Calculated properties

* Tl2WCl6 (111) (space group Fm-3m, #225), 17.4 Å thick layer: DFT (PBE) work function 4.5 eV
* Ga2SeS (space group R3m), sheet, 3 layers: PBE+D3(BJ) calculated band gap 1.2 eV
* CdSnO3 (space group C2/m, #12), neutral Sn on the Cd site, 30-atom supercell, referenced to the pure elements: MACE-MPA-0 (machine-learned potential) formation energy -0.3 eV
* Al3Ga3AsP5 (space group Cm, #8): DFT (PBEsol) mean distance from As to its 4 nearest neighbours 2.426 Å, mean distance from P to its 4 nearest neighbours 2.368 Å